DFT results

formula  space group  case  functional  result
BaSc2Se4  Pnma  neutral Se vacancy  r2SCAN+rVV10  vacancy-induced Δμ_tot 1.08 μ_B
Ir1 La1 Re1 Si2  I-4m2, no. 119  -  r2SCAN meta-GGA  shear modulus 83 GPa; Young's modulus 206 GPa
As2 Cd1 Ge1  Pna21, no. 33  -  r2SCAN meta-GGA  mean atomic volume 25.3 Å3/atom
Al1 Mn1 Pt1  P63/mmc, no. 194  -  r2SCAN meta-GGA  mean atomic volume 14.9 Å3/atom
CdZnBe2O4  Pc  -  r2SCAN meta-GGA  bulk modulus B0 166 GPa
Hf9 N24 Ta7  R-3, no. 148  (40-41) face  r2SCAN meta-GGA  γ_surf 1.25 J/m²
K3AuO2  Ibam  (110) surface  r2SCAN meta-GGA  γ_surf 0.45 J/m²
CdSn4Te5  Immm  interstitial H  r2SCAN+rVV10  binding energy of a single interstitial H atom -1.12 eV; lattice volume expansion due to a single hydrogen interstitial 13.3 Å3; M_tot(host cell + one H atom) − M_tot(host cell) 0.00 μ_B